compound	symmetry	method	result
Na4BaSb2	R-3m, #166	DFT-r2SCAN	mass per unit volume 3.549 g/cm³; mean NN distance 3.192 Å; lattice parameter along the a axis 5.290 Å; c lattice constant 27.39 Å; mean distance between the antimony site and the 10 closest atoms 3.394 Å
CdIn2GeSb2As2	Fmm2, #42	DFT (LDA)	formation energy from the elements -0.1 eV per atom